DFT results

With B2GP-PLYP-D3(BJ)//ωB97X-D3(BJ), we obtain for the reaction MoOF3(g) → MoOF2(g) + F(g) (remark: not checked against measurements) a bond cleavage energy at 0 K of 4.68 eV.